DFT results

| Crystal | System | Functional | Remark | log10 uptake rate on Cu(111) minus log10 uptake rate on SiOCH at 150 °C | log10 uptake rate on Cu(111) minus log10 uptake rate on SiOCH at 250 °C | log10 uptake rate on Cu(111) minus log10 uptake rate on SiOCH at 350 °C |
|---|---|---|---|---|---|---|
| bare Cu(111) surface versus a methylated amorphous SiO2 surface used to model SiOCH, with 2.8 Si-CH3 and 1.4 OH per nm² | initial uptake of HfCl4 after the inhibitor acetic acid (100 Pa; a full layer wherever it stays), P_prec = 10 Pa | transition-state theory on r2SCAN+rVV10 (no better than guessing on published processes) | this method missed its lab check on sticking probabilities; first steps on ideal surfaces, not a film's selectivity; one patch of a glass that a learned potential made; the slab may have a lower form; this approach missed its lab check on selectivity; uptake on Cu(111) is rough | 7.2 | 6.6 | 6.1 |